DFT results

methyl-terminated OSG (SiCOH) with Me/Si = 1.0 (Si₂₂C₂₂O₃₃H₆₆ cell), one HCl molecule, at the bottleneck of one simulation cell, centered 1.96 Å from the nearest atom of the unperturbed glass, shortest guest–host contact H···O 1.68 Å by r2SCAN on r2SCAN+rVV10 geometries (remark: not checked against measurements; the glass is a bond-switching model; one of the path's saddles is unconfirmed, so the barrier may be too low; a lower path may be missing) => activation energy for permeation, from the gas phase to the top of the easiest path through the glass 0.26 eV, percolation barrier for diffusion through the glass, measured from the deepest site 0.48 eV
acetone adsorbed on amorphous SiO2 with 4.1 Si-CH3 per nm², coverage 0.69 per nm², intact by r2SCAN+rVV10 (remark: one small patch, and a learned potential made the glass; at best metastable, as a reacted form is lower in r2SCAN+rVV10) => d_min(H_ads···O_surf), nonbonded 2.36 Å
amorphous form of TaN, nonmagnetic calculation by r²SCAN (remark: not checked against measurements; a learned potential made the glass; rough, from one cell) => bulk modulus 250 GPa
reaction HfHF(g) + e⁻ → HfH(g) + F⁻(g) by PBE0-D3(BJ)//ωB97X-D3(BJ) (remark: not checked against measurements) => thermodynamic threshold energy at 0 K 3.53 eV
Cl* on clean Pt(111), surface coverage 0.94 /nm² by r2SCAN+rVV10 (remark: the program warned about an electronic state) => minimum Cl-Pt distance between adsorbate Cl and surface Pt 2.46 Å
gaseous SiCpH3 by PBE0-D3(BJ) => shortest Si-C distance, centre to ligand 1.904 Å, longest Si-C bond length, centre to ligand 3.490 Å, Si-H bond distance, center to ligand 1.487 Å, q_IAO of the central Si 0.66 e, QTAIM atomic charge q(Si) at the central atom 2.70 e
otherwise H-covered Si(111), reaction GeCl4(g) → GeCl3* + Cl* (dissociative adsorption) at two neighbouring top atoms (bare Si and bare Si), 1.15 nm² cell by r2SCAN+rVV10 => Ge-Si bond length of the newly formed bond in the product 2.41 Å, Cl-Si bond length of the newly formed bond in the product 2.08 Å
gas-phase reaction e + PdF₄ → PdF₃ + F⁺ + 2e by ωB97M-V//ωB97X-D3(BJ) (remark: not checked against measurements) => thermodynamic threshold energy at 0 K 18.84 eV
fragmentation of gaseous OsH₂⁺ to OsH⁺ and a neutral H atom by ωB97M-V//ωB97X-D3(BJ) (remark: not checked against measurements) => dissociation energy at 0 K 2.73 eV
amorphous HfO2, reaction Hf-O + NH3 → Hf-NH2 + H-O of one molecule with one Hf-O bond, at one 3.55 Å bond picked for a low transition state, with the attacked Hf bonded to 6 O, and the leaving O to 3 Hf at angles of 85°, 95° and 126° to the bond by r2SCAN+rVV10 (remark: this method missed its lab check on reaction energies; a learned potential made the glass; other bonds change too; the search is unsure in glasses with a metal; the attacked bond doesn't fully break; counted from a lower form of the glass) => net reaction energy E_rxn (reference: molecule in vacuum and empty glass matrix, negative values favorable) 0.27 eV
non-crystalline In–Ga–Zn oxide with [In]:[Ga]:[Zn] = 1:3:2, O atom (bonded to 2 In and 1 Ga; 3.73 Å from the defect) at interstitial H (charge +1; as a hydroxyl; nearest metals Ga at 2.4 Å, Zn at 2.6 Å, In at 2.6 Å, Ga at 2.7 Å and Zn at 2.9 Å) by HSE06 on r2SCAN geometries (remark: such values missed their lab check; a learned potential made the glass) => ¹⁷O quadrupolar coupling constant C_Q 4.69 MHz
NH₃ adsorbed at the bare (100) facet of MgO, intact molecule, surface coverage 0.71 nm^-2 by r2SCAN+rVV10 => Ead (negative values indicate attraction to the surface) -0.67 eV